Compound, Space group, System, Theory, Result
CoFeLaB2, #119, "(1 0 0) surface plane, 7.3 Å slab", r²SCAN+rVV10, surface energy 2.6 J/m2
CrRu2, C2/m, "(100) surface, 13.9 Å film", HSE06, density of states within about 0.2 eV of the Fermi level 0.735 states/eV per atom
antiperovskite Sr3SnO, Pm-3m, "Ca substituting for Sr, 1 in 24", r2SCAN, lattice constant a 5.135 Å; mean distance from the doped site to its 2 nearest neighbours 2.458 Å; change in volume per atom -0.743 %
Co2AuSi4, R-3m, "Cd substituting for Au, 1 in 4", r²SCAN+SOC, density of states within about 0.4 eV of the Fermi level 0.356 states/eV per atom
Mo3Al8, C2/m, -, r²SCAN+rVV10, density of states within about 0.4 eV of the Fermi level 0.165 states/eV per atom
CdNa2STe, #156, -, r²SCAN+SOC, mean electron effective mass 0.16 m_e
BiAu5Mg, #123, "neutral Au-site vacancy (10-fold site), 28 atoms per supercell, pure elements as reference", PBEsol, formation energy 0.9 eV
CdZnHg6Te8, #1, -, LDA, volume 32 Å³/atom
TiInAgS3, #63, "(0 1 0) surface plane, 15.1 Å slab", PBEsol, calculated band gap 0.0 eV
VZrHfS6, #146, -, PBEsol+SOC, calculated band gap 0.0 eV
AlGa7N5P3, #156, -, HSE06, density of states within about 0.4 eV of the Fermi level 0.026 states/eV per atom
KAgC2, P4/mmm, "(110) surface, 14.9 Å film", WC, electron affinity 2.8 eV